DFT results

crystal	symmetry	system	method	work function Φ [eV]
TaH2	Fm-3m	(110) surface, ending in TaH2 over TaH2	r²SCAN	3.96
TiRhIrZn	F-43m	(111) surface, ending in half a plane of Rh over Ti	r²SCAN	4.04
Fe3Co4Ge2 (0001) surface	P-3m1, no. 164	terminated by half a layer of Ge, with Co and Fe beneath	r²SCAN	4.73
Ca4Ti4O11	P1	(100) surface, ending in O over O and O	r²SCAN	2.60
TaW8Mo3	C2/m	(001) surface, ending in W2Mo over W2Mo and TaW2	r²SCAN	4.73
MgPt5P (100) surface	P4/mmm, no. 123	MgPt2-terminated, with Pt3P beneath	r²SCAN	4.56
BaRh2Si9 (021) surface	C2/c, no. 15	terminated by Ba (out of BaRh), with Si, Rh (out of BaRh) and Si beneath	r²SCAN	2.94
Zr5Ni4Al	P4/m	(110) surface, ending in ZrAl over Zr	r²SCAN	3.87